At the RPBE//r²SCAN+rVV10 level, the etch reaction NiCl2(s) + 2 Hhfac(g) → Ni(hfac)2(g) + 2 HCl(g) of bulk NiCl2 crystal [R-3m] (remark: only r2SCAN+rVV10 has a lab check's verdict; a structure isn't fully relaxed; another spin state is close in energy) shows an overall reaction energy, normalised to the number of atoms removed of 0.42 eV.
At the rev-vdW-DF2//r²SCAN+rVV10 level, the etch reaction 1/2 Ga2O3(s) + 3 Htfac(g) → Ga(tfac)3(g) + 1.5 H2O(g) (tfac = trifluoroacetylacetonate) of bulk Ga2O3 [C2/m] (remark: only r2SCAN+rVV10 has a lab check's verdict) shows an overall reaction energy, normalised to the number of atoms removed of -0.10 eV.
According to rev-vdW-DF2//r²SCAN+rVV10, the reaction Hf* + 4 Cl* + 4 H2(g) → Hf vacancy + HfH4(g) + 4 HCl(g) at a top Hf atom (originally bonded to 4 O and 3 Cl) on chlorinated m-HfO2(-111) with 9.2 Cl/nm² (periodic surface cell, 1.31 nm² in area) (remark: r2SCAN+rVV10 missed its lab check on which materials etch; includes the strain of a crowded layer; may include a rearrangement of the surface) has an overall reaction energy, normalised to the number of atoms removed of 9.36 eV.
At the r²SCAN+rVV10 level, the reaction Al* + 3 F* + HBr(g) → Al vacancy + AlF2Br(g) + HF(g) at a top Al atom (originally bonded to 5 F) on α-AlF3(01-12) at its fivefold-coordinated site (periodic surface cell, 1.92 nm² in area) (remark: this method missed its lab check on which materials etch) shows an overall reaction energy, normalised to the number of atoms removed of 5.91 eV.
According to HSE06-D3(BJ)//r²SCAN+rVV10, the etch reaction 1/2 In2O3(s) + 3 HCl(g) + N2H4(g) → InCl3(N2H4)(g) + 1.5 H2O(g) of bulk In2O3 crystal [Ia-3] (remark: only r2SCAN+rVV10 has a lab check's verdict; the last uptake includes an O atom's return to its site) has an overall reaction energy, normalised to the number of atoms removed of -1.61 eV.
At the ωB97M-V//r²SCAN+rVV10 level, the reaction Al* + 3 F* + 2 SiH4(g) → Al vacancy + AlH2F(g) + 2 SiH3F(g) at a top Al atom (originally bonded to 2 O and 2 F) on a-Al2O3 with 7.2 F/nm² (periodic surface cell, 1.11 nm² in area) (remark: r2SCAN+rVV10 missed its lab check on which materials etch; one patch of a glass that a learned potential made; the surface is metastable, as it has a lower form) shows an overall reaction energy, normalised to the number of atoms removed of 4.21 eV.
According to RPBE//r²SCAN+rVV10, the etch reaction LiF(s) + HI(g) → LiI(g) + HF(g) of bulk LiF crystal [Fm-3m] (remark: only r2SCAN+rVV10 has a lab check's verdict) has an overall reaction energy, normalised to the number of atoms removed of 1.91 eV.
At the HSE06-D3(BJ)//r²SCAN+rVV10 level, the reaction Ga* + 3 F* + 3 Al(CH3)3(g) → Ga vacancy + Ga(CH3)3(g) + 3 AlF(CH3)2(g) at a top Ga atom (originally bonded to 6 F) on GaF3(01-12) at its sixfold site (2.01 nm² cell) (remark: r2SCAN+rVV10 missed its lab check on which materials etch) shows an overall reaction energy, normalised to the number of atoms removed of 0.68 eV.
At the HSE06-D3(BJ)//r²SCAN+rVV10 level, the reaction Zn* + 2 F* + Hacnac(g) → Zn vacancy + ZnF(acnac)(g) + HF(g) (acnac = 4-iminopent-2-en-2-olate) at a top Zn atom (originally bonded to 4 F and 1 O) on fluorinated wurtzite ZnO(10-10) with 11.9 F/nm² (periodic surface cell, 1.34 nm² in area) (remark: r2SCAN+rVV10 missed its lab check on which materials etch; the surface is metastable, as it has a lower form) shows an overall reaction energy, normalised to the number of atoms removed of 1.98 eV.
At the RPBE//r²SCAN+rVV10 level, the reaction In* + 3 F* + 2 CO(g) → In vacancy + InF3(CO)2(g) at a top In atom (originally bonded to 6 F) on InF3 (01-12) surface (periodic surface cell, 1.17 nm² in area) (remark: not checked against measurements) shows an overall reaction energy, normalised to the number of atoms removed of 2.81 eV.
According to rev-vdW-DF2//r²SCAN+rVV10, the reaction Sn* + 4 CH3COOH(g) → Sn vacancy holding 4 H + Sn(CH3COO)4(g) at a top Sn atom (originally bonded to 5 O) on bare rutile SnO2(110) (1.29 nm² cell) (remark: r2SCAN+rVV10 missed its lab check on which materials etch; sensitive to the slab's thickness) has an overall reaction energy, normalised to the number of atoms removed of -1.96 eV.
According to ωB97M-V//r²SCAN+rVV10, the reaction Zr* + 4 F* + CH3OH(g) → Zr vacancy + ZrF3(OCH3)(g) + HF(g) at a top Zr atom (originally bonded to 6 F) on β-ZrF4(-111) (1.80 nm² cell) (remark: r2SCAN+rVV10 missed its lab check on which materials etch) has an overall reaction energy, normalised to the number of atoms removed of 3.09 eV.
At the r²SCAN+rVV10 level, the reaction Mo* + 3 CO(g) → Mo(CO)3(g) at the added Mo atom (originally bonded to 4 Mo) on Mo(110) + adatom (periodic surface cell, 1.75 nm² in area) (remark: not checked against measurements) shows an overall reaction energy, normalised to the number of atoms removed of -0.72 eV.
At the RPBE//r²SCAN+rVV10 level, the reaction Hf* + 4 F* + 4 Sn(acac)2(g) → Hf vacancy + Hf(acac)4(g) + 4 SnF(acac)(g) at a top Hf atom (originally bonded to 6 F) on amorphous form of HfF4 (periodic surface cell, 1.39 nm² in area) (remark: r2SCAN+rVV10 missed its lab check on which materials etch; one site of one small amorphous model) shows an overall reaction energy, normalised to the number of atoms removed of 0.33 eV.
At the HSE06-D3(BJ)//r²SCAN+rVV10 level, the reaction Mg* + 2 F* + pyridine(g) → Mg vacancy + MgF2(py)(g) (py = pyridine) at a top Mg atom (originally bonded to 5 F) on MgF2 (110) surface (periodic surface cell, 1.58 nm² in area) (remark: not checked against measurements) shows an overall reaction energy, normalised to the number of atoms removed of 4.49 eV.
At the rev-vdW-DF2//r²SCAN+rVV10 level, the etch reaction LaF3(s) + 3 H2(g) → LaH3(g) + 3 HF(g) of bulk LaF3 crystal [P-3c1] (remark: only r2SCAN+rVV10 has a lab check's verdict) shows an overall reaction energy, normalised to the number of atoms removed of 11.59 eV.